Simulation summary

Calculations on the recoil ejection of HF from the surface of amorphous SiO2 with free surface OH in reconstructed form, with HF added at 5.5 per nm² (kick along the outward normal to the group HF as a whole, which has no covalent bonds to the surface and whose F lies 2.78 Å below the highest atom, 1.45 nm² cell at 0 K, one trajectory after a recoil of 1.144 eV) with r2SCAN molecular dynamics (remark: may be off, as the trajectory didn't conserve energy well; a learned potential made the glass) yield an attractive force drawing HF back to the surface after 134.8 fs of 0.20 eV/Å, an attractive force drawing HF back to the surface after 163.3 fs of 0.18 eV/Å and an attractive force drawing HF back to the surface after 197.8 fs of 0.09 eV/Å.